Simulation summary

## Al₇Au₃Ca in No. 167, neutral missing Ca atom, 44-atom supercell, referenced to the pure elements
PET-OMat-S (machine-learned potential) results
formation energy: 2.83 eV